r2SCAN+rVV10 predicts that tetragonal bismuth oxyiodide (P4/nmm, No. 129) has a lattice thermal conductivity κ_a at 300 K from r2SCAN BTE calculations of 3.70 W/(m·K), a κ_lat,b (300 K, BTE, r2SCAN) of 3.70 W/(m·K), a lattice thermal conductivity along [001] at 300 K obtained by solving the BTE with r2SCAN force constants of 0.57 W/(m·K), a κ-weighted median phonon MFP (r2SCAN, BTE, 300 K) of 16.9 nm, a r2SCAN-BTE orientationally averaged lattice thermal conductivity at 300 K in the isotopically pure limit of 2.65 W/(m·K) and a 4-phonon to total scattering rate ratio τ_4ph⁻¹/τ_tot⁻¹ for heat-carrying modes at 300 K (r2SCAN with dispersion correction) of 15.5 %. DFT-r2SCAN gives MgCdZn2Se4 (I-42m, No. 121) a lattice thermal conductivity κ_a at 300 K from r2SCAN BTE calculations of 7.62 W/(m·K), a κ_lat,b (300 K, BTE, r2SCAN) of 7.62 W/(m·K), a lattice thermal conductivity along [001] at 300 K obtained by solving the BTE with r2SCAN force constants of 6.98 W/(m·K), a κ-weighted median phonon MFP (r2SCAN, BTE, 300 K) of 111.0 nm, a r2SCAN-BTE orientationally averaged lattice thermal conductivity at 300 K in the isotopically pure limit of 7.66 W/(m·K) and a four-phonon scattering rate of heat-carrying phonons normalized to their total rate at 300 K (Boltzmann equation, r2SCAN functional) of 15.8 %. r2SCAN+rVV10 predicts that In4AsP3 (Amm2, No. 38) has a lattice thermal conductivity κ_a at 300 K from r2SCAN BTE calculations of 36.38 W/(m·K), a κ_lat,b (300 K, BTE, r2SCAN) of 32.73 W/(m·K), a lattice thermal conductivity along [001] at 300 K obtained by solving the BTE with r2SCAN force constants of 32.59 W/(m·K), a κ-weighted median phonon MFP (r2SCAN, BTE, 300 K) of 570.9 nm, a r2SCAN-BTE orientationally averaged lattice thermal conductivity at 300 K in the isotopically pure limit of 34.01 W/(m·K) and a four-phonon scattering rate of heat-carrying phonons normalized to their total rate at 300 K (Boltzmann equation, r2SCAN functional) of 31.0 %. DFT-r2SCAN gives Gd2HgS4 (Fd-3m, No. 227) (remark: without scattering by spins) a lattice thermal conductivity κ_a at 300 K from r2SCAN BTE calculations of 1.34 W/(m·K), a κ_lat,b (300 K, BTE, r2SCAN) of 1.34 W/(m·K), a lattice thermal conductivity along [001] at 300 K obtained by solving the BTE with r2SCAN force constants of 1.34 W/(m·K), a r2SCAN-BTE orientationally averaged lattice thermal conductivity at 300 K in the isotopically pure limit of 1.35 W/(m·K) and a κ_L along the highest-κ direction at 300 K (r2SCAN, BTE) of 1.34 W/(m·K). r2SCAN+rVV10 predicts that alpha-Bi2O3 (P21/c) has a lattice thermal conductivity κ_a at 300 K from r2SCAN BTE calculations of 2.38 W/(m·K), a κ_lat,b (300 K, BTE, r2SCAN) of 1.70 W/(m·K), a lattice thermal conductivity along [001] at 300 K obtained by solving the BTE with r2SCAN force constants of 2.17 W/(m·K), a κ-weighted median phonon MFP (r2SCAN, BTE, 300 K) of 17.6 nm, a r2SCAN-BTE orientationally averaged lattice thermal conductivity at 300 K in the isotopically pure limit of 2.13 W/(m·K) and a four-phonon scattering rate of heat-carrying phonons normalized to their total rate at 300 K (Boltzmann equation, r2SCAN functional) of 9.3 %. DFT-r2SCAN gives CaCd4O5 (I4/m, No. 87) a lattice thermal conductivity κ_a at 300 K from r2SCAN BTE calculations of 7.62 W/(m·K), a κ_lat,b (300 K, BTE, r2SCAN) of 7.62 W/(m·K), a lattice thermal conductivity along [001] at 300 K obtained by solving the BTE with r2SCAN force constants of 7.23 W/(m·K), a κ-weighted median phonon MFP (r2SCAN, BTE, 300 K) of 98.3 nm, a r2SCAN-BTE orientationally averaged lattice thermal conductivity at 300 K in the isotopically pure limit of 7.55 W/(m·K) and a 4-phonon to total scattering rate ratio τ_4ph⁻¹/τ_tot⁻¹ for heat-carrying modes at 300 K (r2SCAN) of 16.1 %. DFT-r2SCAN gives LaYO2(O2) (Cm, No. 8) a lattice thermal conductivity κ_a at 300 K from r2SCAN BTE calculations of 9.22 W/(m·K), a κ_lat,b (300 K, BTE, r2SCAN) of 9.22 W/(m·K), a lattice thermal conductivity along [001] at 300 K obtained by solving the BTE with r2SCAN force constants of 6.97 W/(m·K), a κ-weighted median phonon MFP (r2SCAN, BTE, 300 K) of 33.3 nm, a r2SCAN-BTE orientationally averaged lattice thermal conductivity at 300 K in the isotopically pure limit of 8.52 W/(m·K) and a four-phonon scattering rate of heat-carrying phonons normalized to their total rate at 300 K (Boltzmann equation, r2SCAN functional) of 4.5 %. r2SCAN+rVV10 gives GaAl4Sb5 (Imm2) a lattice thermal conductivity κ_a at 300 K from r2SCAN BTE calculations of 41.83 W/(m·K), a κ_lat,b (300 K, BTE, r2SCAN) of 32.62 W/(m·K), a lattice thermal conductivity along [001] at 300 K obtained by solving the BTE with r2SCAN force constants of 36.63 W/(m·K), a κ-weighted median phonon MFP (r2SCAN, BTE, 300 K) of 757.1 nm, a r2SCAN-BTE orientationally averaged lattice thermal conductivity at 300 K in the isotopically pure limit of 37.75 W/(m·K) and a four-phonon scattering rate of heat-carrying phonons normalized to their total rate at 300 K (Boltzmann equation, r2SCAN functional) of 16.0 %.